Calculated properties

[r2SCAN+rVV10] α-cristobalite SiO2(101) slab bearing 4.9 single silanols (≡Si-OH) per square nanometer of surface, band of the symmetric Si-C stretch of CH3 bonded to Si (mixed with the symmetric Si-O stretch of O bonded to two Si; motion of the slab's own bonds; one mode per cell) at the reacting site after the step O-H* + SiMe3Cl → O-SiMe2Cl* + CH4, cell area 1.6 nm² (remark: the product may have lower forms): d_avg of the bonds involved in the stretching mode = 1.841 Å, Cartesian harmonic force constant k coupling the two atoms along their bond = 16.4 eV/Å²